Simulation summary

Crystal, Space group, Case, Theory, Remark, Static dielectric constant
K2HSI, P21/m, -, DFT (r2SCAN), -, 6
monoclinic PdSeO4, C2/c, -, DFT (PBEsol), -, 6
Sr4As2ClBr, P2/m, "+2% biaxial strain in the (100) plane, other dimensions held", DFT (PBEsol), doubtful, 17
orthorhombic Be2Na2AsP, Imma, -, DFT (r2SCAN), -, 12